Compound; Symmetry; Case; Theory; Result; measured
ThIr2Si2; P4/nmm, #129; -; DFT-r2SCAN; lowest zone-centre optic mode frequency (negative when imaginary) 77.84 cm⁻¹; -
GaAlNP; P3m1; +1.6% biaxial strain in the (0001) plane; DFT-PBE; lowest zone-centre optic mode frequency (negative when imaginary) 76.63 cm⁻¹; -
ordered Hf0.5Zr0.5Se2; C2/m, #12; shear strain of +4.5% between the [010] and [001] directions; PET-OMat-S+D3(BJ) (machine-learned potential); lowest zone-centre optic mode frequency (negative when imaginary) 61.09 cm⁻¹; -
2H-WSe2; P63/mmc; -; GFN1-xTB (tight binding); lowest zone-centre optic mode frequency (negative when imaginary) 23.75 cm⁻¹; -
nickelous chloride (NiCl2); P-3m1, #164; -; rev-vdW-DF2; lowest zone-centre optic mode frequency (negative when imaginary) 170.4 cm⁻¹; -
AuAgCd2; Pmm2, #25; -; MACE-MPA-0 (machine-learned potential); lowest zone-centre optic mode frequency (negative when imaginary) 45.47 cm⁻¹; -
Ga3PSb2; Imm2; -3.6% biaxial strain in the (010) plane, other dimensions held; DFT-PBEsol; lowest zone-centre optic mode frequency (negative when imaginary) 45.77 cm⁻¹; -
chromium disilicide (CrSi2); P6_422, #181; -2.25% biaxial strain in (0001), no Poisson relaxation; SevenNet-0 (machine-learned potential); lowest zone-centre optic mode frequency (negative when imaginary) 118.1 cm⁻¹; -
NaHS; P21/m; +1.8% shear strain between [001] and [010]; DFT (LDA); lowest zone-centre optic mode frequency (negative when imaginary) 79.60 cm⁻¹; -
Al2Rh; P4/mmm; +4.5% shear strain between [100] and [001]; PET-OMat-S (machine-learned potential); lowest zone-centre optic mode frequency (negative when imaginary) 170.0 cm⁻¹; -
β-Si3N4; P63/m; -; CHGNet 0.3.0 (machine-learned potential); lowest zone-centre optic mode frequency (negative when imaginary) 138.8 cm⁻¹; -
CuAgTa2O6; R32; -; MACE-MPA-0 (machine-learned potential); lowest zone-centre optic mode frequency (negative when imaginary) 51.57 cm⁻¹; -
Ge2GaSbTe5; Cm, #8; -; PET-OMat-S (machine-learned potential); lowest zone-centre optic mode frequency (negative when imaginary) -101.0 cm⁻¹; -
Rb6Cl5Br; Cmmm, #65; -; PET-OMAD-S (machine-learned potential); lowest zone-centre optic mode frequency (negative when imaginary) 37.25 cm⁻¹; -
wurtzite ZnO; P63mc; at 10 GPa; DFT-PBE; lowest zone-centre optic mode frequency (negative when imaginary) 85.19 cm⁻¹; -
zirconium(III) nitride (ZrN); P6_3/mmc, #194; lattice parameters set to NbN values; PET-MAD-S 1.6 (machine-learned potential); lowest zone-centre optic mode frequency (negative when imaginary) 212.2 cm⁻¹; -
anatase titanium(IV) oxide; I4_1/amd, #141; under uniaxial strain of -2.4% in the [001] direction; PET-MAD-S 1.6 (machine-learned potential); lowest zone-centre optic mode frequency (negative when imaginary) 113.9 cm⁻¹; -
ZrVMo2; P2/m, #10; -; PET-OMat-S (machine-learned potential); lowest zone-centre optic mode frequency (negative when imaginary) 132.8 cm⁻¹; -
Na2CO3; C2/m; -; DFT-r2SCAN; "lowest zone-centre optic mode frequency (negative when imaginary) -57.64 cm⁻¹; orientationally averaged electronic relative permittivity εr,∞ 2.273; mean long-wavelength refractive index 1.508"; refractive index = 1.535 (powder)
cadmium diiodide (CdI2); -; freestanding sheet; PBEsol+D3; lowest zone-centre optic mode frequency (negative when imaginary) 58.00 cm⁻¹; -
RbLuSe2; R-3m, #166; under uniaxial strain of -1.5% in the [0001] direction; DFT-PBEsol; lowest zone-centre optic mode frequency (negative when imaginary) 59.91 cm⁻¹; -
MgSiSb2; Pna2_1, #33; -; DFT-PBEsol; lowest zone-centre optic mode frequency (negative when imaginary) 35.23 cm⁻¹; -
arsenous iodide (AsI3); -; freestanding sheet; DFT-PBE; lowest zone-centre optic mode frequency (negative when imaginary) 27.47 cm⁻¹; -
L12 PaIr3; -; -; PET-MAD-S 1.6 (machine-learned potential); lowest zone-centre optic mode frequency (negative when imaginary) 112.2 cm⁻¹; -
CaMg2PBi; P3m1; +3.6% biaxial strain in the (11-20) plane; DFT-PBEsol; lowest zone-centre optic mode frequency (negative when imaginary) 92.11 cm⁻¹; -
CoPtAl5; Cm, #8; -; MACE-MPA-0 (machine-learned potential); lowest zone-centre optic mode frequency (negative when imaginary) 64.36 cm⁻¹; -
GeSiO4; Cmmm; +2% uniaxial strain along [001]; rigid-ion Morse (force field); lowest zone-centre optic mode frequency (negative when imaginary) 117.4 cm⁻¹; -
CsY2CuS4; Cmcm, #63; -; PET-MAD-S 1.6 (machine-learned potential); lowest zone-centre optic mode frequency (negative when imaginary) 54.89 cm⁻¹; -
ordered Hg0.75Zn0.25Te; P-4m2, #115; -; Stillinger-Weber (force field); lowest zone-centre optic mode frequency (negative when imaginary) 35.20 cm⁻¹; -
TaTiSi2; Cmmm; +0.8% biaxial strain in the (010) plane; DFT (LDA); lowest zone-centre optic mode frequency (negative when imaginary) 35.05 cm⁻¹; -
CaAlGaSe4; I-4, #82; -; PET-MAD-S 1.6 (machine-learned potential); lowest zone-centre optic mode frequency (negative when imaginary) 74.49 cm⁻¹; -
Na2TeCl3Br3; R3m, #160; -; PET-OMAD-S+D3(BJ) (machine-learned potential); lowest zone-centre optic mode frequency (negative when imaginary) -64.06 cm⁻¹; -